{"compound": "TiNiCuSi2", "space_group": "I-4m2", "method": "MACE-MPA-0 (machine-learned potential)", "elastic stiffness coefficient c44 [GPa]": 73.56, "ν (Hill average)": 0.315, "longitudinal sound velocity v_l (polycrystalline) [km/s]": 6.451, "shear sound speed (polycrystalline) [km/s]": 3.355, "elastic-constant Debye temperature T_D [K]": 471.9}
{"compound": "CsCl-type CaO", "method": "GGA-PBEsol", "theoretical lowest direct bandgap [eV]": 2.986, "measured": "CaO (phase not stated): smallest direct gap 6.88 eV (2 K, at X)"}
{"compound": "tetragonal NbTaAu₂Ag₄S₈", "space_group": "No. 115", "system": "-3% isotropic strain within the (001) plane", "method": "HSE", "a-axis length [angstrom]": 8.453, "lattice parameter c [angstrom]": 5.971, "theoretical density [g/cm3]": 5.277, "average nearest-neighbour interatomic distance [angstrom]": 2.398, "d_min(S–first shell) [angstrom]": 2.328, "maximum first-shell S–neighbour separation r_max [angstrom]": 2.526}
{"compound": "monoclinic Mn₃BeSe₄", "space_group": "No. 8", "method": "GGA-PBEsol", "bulk modulus K [GPa]": 53}